DFT results

Calculations on CuTa<sub>2</sub>O<sub>6</sub> [P-1] with GGA-PBEsol yield a mean nearest-neighbour distance of 1.881 Å, a unit cell dimension a of 3.865 Å, a b lattice parameter of 5.166 Å, a unit-cell edge length c of 6.422 Å and an average bond length from Ta to its 5 closest atoms of 1.969 Å.
With mBEEF, we obtain for Zr-site Sc (Sc<sub>Zr</sub>) in AgFeZr<sub>2</sub>F<sub>11</sub> [C2/m] (substitution level 1/4) a cell spin magnetic moment of 9 μ_B and a highest spin moment of any atom of 4.089 μ_B.
Calculations on the Ag<sub>2</sub>Cu<sub>3</sub>(101) surface [P4/nmm] (11.3-Å-thick slab) with HSE yield a work function φ of 4.2 eV.
Calculations on Al-site Cd (Cd<sub>Al</sub>) in AlBNP [R3m] (substitution level 1/13) with rVV10 yield a substitutional energy of 3.1 eV.
Calculations on Ga-site Ge (Ge<sub>Ga</sub>) in ZnGaAsS [R3m] (substitution level 1/13) with GGA-PBEsol (remark: doubtful) yield a substitutional energy of 1.4 eV.
Calculations on a neutral In-on-P antisite (In<sub>P</sub>) (site 6 of 8) in InGa<sub>5</sub>Al<sub>2</sub>P<sub>8</sub> [Pm] (supercell size: 32 atoms, reference: pure elements) with GGA-PBEsol (remark: doubtful) yield a ΔE<sub>f</sub> of 3.4 eV.
Calculations on the SrNiGe<sub>3</sub>(100) surface [I4mm] (8.7-Å-thick slab) with TM (remark: doubtful: it includes the strain energy of another functional's geometry) yield a surface energy γ of 1.0 J m⁻².
Calculations on lakargiite (CaZrO<sub>3</sub>) with GGA-PBEsol yield an onset of the high-absorption region (α ≥ 10/μm) of 4.406 eV, a R at 589 nm of 15.03 %, a n(589 nm) of 2.266, a k at 589 nm of 0.000, a n(193 nm) of 2.121 and a k at 193 nm of 1.581. When CaZrO3 (Pnma) is measured, the refractive index is 2.06 (orthorhombic perovskite, at 589 nm, greatest principal value).
Calculations on TaNiSi [F-43m] with mBEEF yield a cell volume per atom of 15 Å3/atom.
Calculations on ZnPbF<sub>6</sub> [R-3] with r2SCAN+rVV10 (remark: doubtful: it includes the strain energy of another functional's geometry) yield an enthalpy of formation of -2.3 eV per atom.
Calculations on the Rh<sub>4</sub>Cu(110) surface [I4/m] (8.4-Å-thick slab) with rev-vdW-DF2 yield a DOS near E<sub>F</sub> (about ±0.2 eV) of 1.592 states/eV per atom.
Calculations on the La<sub>2</sub>O<sub>3</sub>(0001) surface [R-3c] (7.7-Å-thick slab) with HSE yield a surface energy γ of 1.0 J m⁻².
Calculations on a neutral Al monovacancy (V<sub>Al</sub>) in MnGaAlO<sub>4</sub> [Cmcm] (simulation box of 28 atoms) with r2SCAN+rVV10 (remark: not the ground state) yield a cell spin magnetic moment of 17 μ_B and a highest spin moment of any atom of 3.832 μ_B.
With r²SCAN, we obtain for a neutral Si monovacancy (V<sub>Si</sub>) (next to 2 Hf, 6 Si and 4 Ti) in HfTi<sub>3</sub>Ni<sub>3</sub>Si<sub>5</sub> [Pm] (simulation box of 24 atoms) a mean outward displacement of first-shell atoms from the defect site of -0.019 Å and a maximum change in position of a host atom of 0.249 Å.
With PET-OMat-S (machine-learned potential), we obtain for Nb<sub>2</sub>W<sub>4</sub>PtAl [Pm] a cell volume per atom of 16 Å3/atom.
Calculations on the vacancy-ordered double perovskite Cs<sub>2</sub>TeBr<sub>6</sub>(111) surface (18.8-Å-thick slab) with SevenNet-0 (machine-learned potential) yield a surface energy γ of 0.0 J m⁻².